formula; space group; system; method; remark; result
m-hafnia; -; missing O atom adjacent to substitutional In on the Hf site, O site with Hf coordination number 3 and average bond distance 2.08 Å, supercell moment 1 μB for charge 0, 0 μB for charge -1; DD-r2SCAN; "one charge is never the lowest (negative U); one vibration describes it poorly; such values missed their lab check"; "Huang Rhys factor (charge 0, from the geometry of charge -1) 73; effective phonon energy (charge 0, along the 0/-1 configuration coordinate) 18 meV; Huang Rhys factor (charge -1, from the geometry of charge 0) 74; effective phonon energy (charge -1, along the 0/-1 configuration coordinate) 18 meV; emission width at 0 K (electron capture at charge 0) 0.44 eV"
low quartz (silica); -; interstitial Na, spin magnetic moments of 1 and 0 μB in charge states 0 and -1, respectively, metastable in charge state 0; r²SCAN; "one charge is never the lowest (negative U); one vibration describes it poorly; such values missed their lab check"; "Huang Rhys factor (charge 0, from the geometry of charge -1) 110; effective phonon energy (charge 0, along the 0/-1 configuration coordinate) 22 meV; Huang Rhys factor (charge -1, from the geometry of charge 0) 70; effective phonon energy (charge -1, along the 0/-1 configuration coordinate) 28 meV; emission width at 0 K (hole capture at charge -1) 0.57 eV"
β-Si3N4; P63/m; P on N's site, on the N site with 3 Si neighbours at a mean 1.74 Å, net spin 1 μB at charge +1 and 0 μB at charge 0, in a metastable form at charge +1; r²SCAN; "one charge is never the lowest (negative U); one vibration describes it poorly; from an extrapolated curve; such values missed their lab check"; Huang Rhys factor (charge +1, from the geometry of charge 0) 29